First-principles data

Crystal & Space group & Functional & Remark & Result \\
\hline
CsRbK$_2$MgAs$_2$ & R3m & DFT-PBEsol & - & hole mass (harmonic mean over directions) 1.541 m_e \\
La2YScO6 & P-6m2 & DFT-PBEsol & - & hole mass (harmonic mean over directions) 1.533 m_e; shear modulus (Hill average) 36.72 GPa; Young's modulus (Hill average) 99.17 GPa; elastic constant C11 145.0 GPa; elastic constant C12 95.73 GPa; elastic constant C13 52.03 GPa \\
CdHg5S4Se2 & P1 & HSE06+D3(BJ) & - & hole mass (harmonic mean over directions) 0.748 m_e \\
CdTl$_2$Cl$_2$ & I4/mmm & OFR2 & - & hole mass (harmonic mean over directions) 0.562 m_e \\
KAuS$_2$ & Pmmm & MGGAC & - & hole mass (harmonic mean over directions) 0.867 m_e \\
LaSb2O4I & P4/mmm & HLE17 & - & hole mass (harmonic mean over directions) 0.722 m_e \\
Pb2SeBr2 & R-3m & rVV10 & - & hole mass (harmonic mean over directions) 0.479 m_e; shear modulus (Hill average) 12.11 GPa; Young's modulus (Hill average) 31.34 GPa; elastic constant C11 48.96 GPa; elastic constant C12 16.15 GPa \\
CsKPdC$_2$ & P3m1 & DFT-PBEsol & doubtful & hole mass (harmonic mean over directions) 0.593 m_e \\
Sc4LaBi3O12 & P1 & DFT-r2SCAN & doubtful & hole mass (harmonic mean over directions) 2.035 m_e \\
BaSF$_6$ & C2 & WC & doubtful & hole mass (harmonic mean over directions) 4.627 m_e \\
ordered BeCdSe$_{0.5}$Te$_{1.5}$ & Fmm2 & MVS & - & hole mass (harmonic mean over directions) 0.367 m_e \\
C$_3$BrN & P2$_1$/m & PBEsol+D3 & doubtful & hole mass (harmonic mean over directions) 1.084 m_e \\